Q: What does r2SCAN meta-GGA give for tetragonal Ca7Ni4Si13 (P4/m)?
A: The Ni 3d PDOS per atom integrated over occupied states is 8.9, the occupied Ni 3d band centre relative to EF is -2.53 eV, the Si 3p PDOS per atom integrated over occupied states is 3.2 and the occupied Si 3p band centre relative to EF is -3.02 eV.

Task: estimate the r2SCAN+rVV10 result for tetragonal Cs7O2Br3 (I4/mmm).
Answer: Cs 5p PDOS per atom integrated over occupied states 5.9, band center ε_5p − E_VBM of occupied Cs states -9.47 eV, O 2p PDOS per atom integrated over occupied states 5.5, band center ε_2p − E_VBM of occupied O states -0.66 eV, Br 4p PDOS per atom integrated over occupied states 5.8 and band center ε_4p − E_VBM of occupied Br states -4.00 eV

Task: estimate the r2SCAN+rVV10 result for triclinic C8H12ClNO6 (P-1).
Answer: C 2p PDOS per atom integrated over occupied states 2.8, band center ε_2p − E_VBM of occupied C states -5.17 eV, H 1s PDOS per atom integrated over occupied states 0.6, band center ε_1s − E_VBM of occupied H states -6.62 eV, O 2p PDOS per atom integrated over occupied states 4.7 and band center ε_2p − E_VBM of occupied O states -4.74 eV

Task: estimate the r2SCAN+U result for Zn2MnTaO6 (P1).
Answer: Zn 3d PDOS per atom integrated over occupied states 9.9, band center ε_3d − E_VBM of occupied Zn states -5.07 eV, Mn 3d PDOS per atom integrated over occupied states 4.9, band center ε_3d − E_VBM of occupied Mn states -3.64 eV, Ta 5d PDOS per atom integrated over occupied states 2.3 and band center ε_5d − E_VBM of occupied Ta states -4.71 eV